First-principles data

With BLYP, we obtain for a tantalum atom occupying a strontium lattice site in Cu2LaSrAs2 in P-3m1 (1 in 4) a density of states within about 0.4 eV of the Fermi energy of 0.507 states/eV per atom.

Calculations on a neutral Nb-on-Cr antisite (site 2 of 2) in NbMoCr2N2 in P4mm (24-atom cell) with DFT-r2SCAN yield a density of states within about 0.4 eV of the Fermi energy of 0.408 states/eV per atom.

With DFT-r2SCAN, we obtain for BaCu2P4 in I4/mmm a density of states within about 0.4 eV of the Fermi energy of 0.341 states/eV per atom.

With DFT-HSE06, we obtain for W3Pt in Pm-3n a density of states within about 0.4 eV of the Fermi energy of 0.692 states/eV per atom.

With DFT-PBEsol, we obtain for RhLa4 in I41/amd a density of states within about 0.4 eV of the Fermi energy of 1.264 states/eV per atom.

Calculations on a neutral calcium-site vacancy (next to 3 Ca, 1 La and 12 Zn) in Zn8LaCa3 in P3 (36-atom cell) with DFT-PBEsol yield a density of states within about 0.4 eV of the Fermi energy of 0.504 states/eV per atom.

Calculations on InAu in P63/mmc with DFT-PBEsol yield a density of states within about 0.4 eV of the Fermi energy of 0.399 states/eV per atom.

With OFR2, we obtain for Ti2SbS in R3m a density of states within about 0.4 eV of the Fermi energy of 0.679 states/eV per atom.

With rev-vdW-DF2, we obtain for Zn3PtLa4 in P4/mmm a density of states within about 0.4 eV of the Fermi energy of 0.877 states/eV per atom.

With DFT-PBEsol, we obtain for GaPdMg3 in Pmmn a density of states within about 0.4 eV of the Fermi energy of 0.355 states/eV per atom.

Calculations on a neutral Pd-on-Ti antisite (site 2 of 4) in Ti8PdNi3 in P4/mmm (48-atom cell) with DFT-r2SCAN yield a density of states within about 0.4 eV of the Fermi energy of 0.828 states/eV per atom, a spin polarisation near the Fermi level of 0.44 %, a total magnetic moment per cell of 3.413 μ_B and a maximum local spin moment of 0.437 μ_B.

Calculations on a neutral ytterbium-site vacancy in MgYbGe in Pnma (24-atom cell) with DFT-r2SCAN (remark: doubtful) yield a density of states within about 0.4 eV of the Fermi energy of 4.646 states/eV per atom.

Calculations on Fe substituting for Ti (15-fold site) in Ti5Si3 in P63/mcm (1 in 20) with DFT-r2SCAN yield a density of states within about 0.4 eV of the Fermi energy of 0.642 states/eV per atom, a spin polarisation near the Fermi level of -2.22 %, a total magnetic moment per cell of 3.599 μ_B and a maximum local spin moment of 2.980 μ_B.

Calculations on a gold atom occupying a rhodium lattice site in RhMnSi in Pnma (1 in 8) with DFT-PBEsol yield a density of states within about 0.4 eV of the Fermi energy of 0.575 states/eV per atom, a spin polarisation near the Fermi level of -31.66 %, a total magnetic moment per cell of 25.66 μ_B and a maximum local spin moment of 3.245 μ_B.

Calculations on Ir substituting for Pt in LaPt2PdSi2 in C2/m (1 in 8) with DFT-HSE06 yield a density of states within about 0.4 eV of the Fermi energy of 0.274 states/eV per atom.

Calculations on a neutral Rh-on-Cu antisite (site 1 of 2) in TaRhCu2 in I-4m2 (36-atom cell) with DFT-HSE06 yield a density of states within about 0.4 eV of the Fermi energy of 0.337 states/eV per atom.

Calculations on a selenium atom occupying a phosphorus lattice site in Ti4P3 in I-43d (1 in 12) with DFT-HSE06 yield a density of states within about 0.4 eV of the Fermi energy of 0.521 states/eV per atom.

With GAM, we obtain for a zinc atom occupying a copper lattice site (next to 8 Cu) in Cu4Pd3 in R-3 (1 in 16) (remark: doubtful) a density of states within about 0.4 eV of the Fermi energy of 0.371 states/eV per atom.

With DFT-PBEsol, we obtain for an iodine atom occupying a tellurium lattice site in Cu2SiTe4 in I-42m (12.5% I) a density of states within about 0.4 eV of the Fermi energy of 0.541 states/eV per atom.

Calculations on AgY4 in I4/m with DFT-r2SCAN yield a density of states within about 0.4 eV of the Fermi energy of 1.248 states/eV per atom.

With optPBE-vdW, we obtain for a neutral magnesium-on-barium antisite defect in Mg2SrBaSi2 in P4mm (24-atom cell) a density of states within about 0.4 eV of the Fermi energy of 0.179 states/eV per atom.

With DFT-r2SCAN, we obtain for a neutral phosphorus-site vacancy (site 3 of 3) in La6P5S in C2/m (36-atom cell) a density of states within about 0.4 eV of the Fermi energy of 0.332 states/eV per atom.

With DFT (LDA), we obtain for black P a density of states within about 0.4 eV of the Fermi energy of 0.089 states/eV per atom, a modulus of rigidity (Hill average) of 28.98 GPa, an E_VRH of 69.79 GPa and a Voigt-Reuss-Hill Poisson ratio ν_VRH of 0.204. Measurements on P (Cmce) find a Young's modulus of 46 GPa (black phosphorus, suspended few-layer flakes 4-30 nm thick, in high vacuum, AFM nanoindentation). Measurements on P (white, I-43m) find a shear modulus of 1.77 GPa and a Poisson's ratio of 0.335.

Calculations on a copper atom occupying a gallium lattice site in GaRh2LaGe in I4mm (1 in 5) with DFT-r2SCAN yield a density of states within about 0.4 eV of the Fermi energy of 0.488 states/eV per atom.